Calculated properties

YCu3Al2 (space group Cmmm) by r²SCAN → electron-phonon resistivity at 300 K 11.0 uOhm cm
Ta3Ru (space group Pm-3n, #223) by r²SCAN → electron-phonon resistivity at 300 K 22.9 uOhm cm
Ti2AlO (space group P63/mmc, #194) by GGA-PBEsol → electron-phonon resistivity at 300 K 80.1 uOhm cm
NbMoCN (space group P-6m2, #187) by r²SCAN → electron-phonon resistivity at 300 K 72.4 uOhm cm
Cu3Si (space group Pm-3m, #221) by r²SCAN → electron-phonon resistivity at 300 K 5.1 uOhm cm [expt.: Cu3Si (phase not stated): resistivity 53 μΩ cm (film, 293 K)]
Ti4Ga2CN (space group P-3m1, #164) by r²SCAN → electron-phonon resistivity at 300 K 32.7 uOhm cm
Ti3VC2 (space group R-3m, #166), with the lattice vectors of Ti3TaC2 by r²SCAN → electron-phonon resistivity at 300 K 57.0 uOhm cm
B19 VPt (space group Pmma, #51) by GGA-PBEsol → electron-phonon resistivity at 300 K 19.3 uOhm cm